Simulation summary

MACE-MPA-0 (machine-learned potential) gives Ca2Pd3Al (space group #166) an elastic constant C44 of 25.50 GPa, a polycrystalline Poisson's ratio ν (Hill average) of 0.303, a longitudinal sound velocity v_l (polycrystalline) of 4.601 km/s, a v_t (polycrystal) of 2.448 km/s and an elastic-constant Debye temperature T_D of 303.3 K.
DFT-HSE06 predicts that Pt2PdAl (space group #69) has a cell volume per atom of 14.6 Å³ per atom.